First-principles data

| formula | symmetry | case | theory | remark | result |
|---|---|---|---|---|---|
| MgLaCu2 | No. 194 | - | HSE06 | - | electronic density of states near the Fermi level (within about 0.2 eV) 0.597 states/eV per atom |
| AgBiF4 | No. 141 | - | PET-MAD-S 1.6 (machine-learned potential) | without LO-TO splitting | ω_max(Γ) 420 1/cm |
| NbSn3S8 | No. 164 | pressure: 1 GPa | r2SCAN+D3(BJ) | - | mean atomic volume 21.9 Å³/atom |
| RbScO2 | P63/mmc | - | evGW0@PBEsol | - | calculated lowest direct bandgap 6.169 eV |